crystal	case	functional	remark	result
dangling bond of Si3≡Si• type near the Si(001)/HfO2 interface	0.7 Å into the Si from interface 2, the lower (001) face of Si against HfO2, total charge 0, reaction: Si-F + H2O → Si-OH + HF	DFT (r2SCAN)	one path at one site in one model; an end point may not be fully relaxed; more than one step, with one saddle converged; not checked against measurements	energy of the transition state relative to the neutral passivated site alone and H2O in the gas 0.04 eV
C dangling bond on a top-layer C_Si antisite back-bonded to three C atoms near the polar-face SiO2/4H-SiC interface (model 4)	0.9 Å into the 4H-SiC from interface 1, the Si face, (0001), of 4H-SiC against SiO2, total charge 0, reaction: C-Cl + H2O → C-OH + HCl	DFT (r2SCAN)	one path at one site in one model; an end point may not be fully relaxed; not checked against measurements	energy of the transition state relative to the neutral passivated site alone and H2O in the gas 2.59 eV; energy of the final state relative to the neutral passivated site alone and H2O in the gas 0.51 eV